[RPBE//rev-vdW-DF2] CH3CH2CH2CH3 adsorbed on Si-terminated Mo3Si(110) (remark: the same calculation in rev-vdW-DF2 missed its lab check): adsorbate binding energy (negative = attractive) = 0.25 eV, formation energy with CH4(g) and H2(g) as reference states = 2.63 eV
[RPA@PBEsol//r²SCAN+rVV10] hydroxylated α-Al2O3(0001) (15.3 bridging OH per nm²) with adsorbed H2S, coverage 0.73 per nm², intact (remark: not checked against measurements): electronic adsorption energy ΔE_ads, exothermic negative = -0.26 eV
[r²SCAN+rVV10//rev-vdW-DF2] CH3CHCO adsorbed on Co(0001) (remark: the same calculation in rev-vdW-DF2 missed its lab check): adsorbate binding energy (negative = attractive) = -1.66 eV, reaction energy to form it from the gases CH4, H2O and H2 = 3.39 eV
[ωB97M-V//r²SCAN+rVV10] HexSH adsorbed on diamond(100)-(2×1), with one H on each dimer atom, coverage 0.99 per nm², intact (remark: not checked against measurements): electronic adsorption energy ΔE_ads, exothermic negative = -0.73 eV
[rev-vdW-DF2//r²SCAN+rVV10] iPrOH adsorbed on Si(110), with one H on each top Si atom, coverage 0.80 per nm², intact (remark: not checked against measurements): electronic adsorption energy ΔE_ads, exothermic negative = -0.28 eV
[RPBE-D3//r²SCAN+rVV10] Ta(NtBu)(NEt2)3 adsorbed on bare monoclinic HfO2(-111), coverage 0.57 per nm², intact (remark: not checked against measurements): electronic adsorption energy ΔE_ads, exothermic negative = -2.19 eV
[HSE06-D3//r²SCAN+rVV10] [Al(NMe2)3]2 adsorbed on α-cristobalite SiO2(101) with 4.9 single silanols per nm², coverage 0.61 per nm², intact (remark: the same calculation in r2SCAN+rVV10 missed its lab check): electronic adsorption energy ΔE_ads, exothermic negative = -1.39 eV
[r²SCAN+rVV10//rev-vdW-DF2] (CH3)3CNH2* on N/Ti-terminated TiN(100) (remark: the same calculation in rev-vdW-DF2 missed its lab check): adsorbate binding energy (negative = attractive) = -1.21 eV, reaction energy to form it from the gases CH4, NH3 and H2 = 1.72 eV
[RPBE-D3//r²SCAN+rVV10] butanal adsorbed on amorphous Si3N4 with 4.3 NH2 and 4.3 NH per nm², coverage 0.86 per nm², intact (remark: not checked against measurements; one small patch, and a learned potential made the glass; the surface is metastable, as it has a lower form; at best metastable, as a reacted form is lower in r2SCAN+rVV10): electronic adsorption energy ΔE_ads, exothermic negative = -0.47 eV
[ωB97M-V//r²SCAN+rVV10] adsorbed BCl3 on an unsupported WSe2 monolayer, coverage 0.66 per nm², intact (remark: not checked against measurements): electronic adsorption energy ΔE_ads, exothermic negative = -0.45 eV
[RPBE-D3//r²SCAN+rVV10] CH3 adsorbed on bare Ge(100), with buckled dimers (p(2×2)), coverage 0.78 per nm², intact (remark: the same calculation in r2SCAN+rVV10 missed its lab check): electronic adsorption energy ΔE_ads, exothermic negative = -2.15 eV
[vdW-DF2] ZrCl4 on clean Ti(0001), coverage 0.84 per nm², intact (remark: the same calculation in r2SCAN+rVV10 missed its lab check; partly dissociated, with a bond stretched by over 18%; may include a change of the slab's magnetic state; at best metastable, as a reacted form is lower in r2SCAN+rVV10): electronic adsorption energy ΔE_ads, exothermic negative = -3.84 eV
[RPBE//rev-vdW-DF2] adsorbed F atom on C-precovered Mo(110), C precoverage 11.6 × 10¹⁴ cm⁻², 1.12 nm² cell (remark: the same calculation in rev-vdW-DF2 missed its lab check on clean surfaces; the surface itself rearranges; the layer rearranges into a lower form than its reference; the search may have missed a lower arrangement of the layer; may include a further rebuilding of the surface): adsorbate binding energy (negative = attractive) = -5.20 eV, adsorption energy difference from the bare surface (positive if weaker) = -0.59 eV
[RPBE//rev-vdW-DF2] HCOOH on the (111) surface of rhodium (remark: the same calculation in rev-vdW-DF2 missed its lab check; some starts fell apart, so it may be short-lived): adsorbate binding energy (negative = attractive) = -0.09 eV, reaction energy to form it from the gases H2O, CH4 and H2 = 2.05 eV
[RPBE//rev-vdW-DF2] BH2N(C(CH3)(NCH3))(CH3)* on Cu(111) (remark: the same calculation in rev-vdW-DF2 missed its lab check): adsorbate binding energy (negative = attractive) = 0.42 eV, ΔE_form (ref. BH3(g), NH3(g), CH4(g), H2(g)) = 4.47 eV
[RPBE] H2O adsorbed on bare Ru(10-10), coverage 1.09 per nm², intact (remark: the same calculation in r2SCAN+rVV10 missed its lab check): electronic adsorption energy ΔE_ads, exothermic negative = -0.34 eV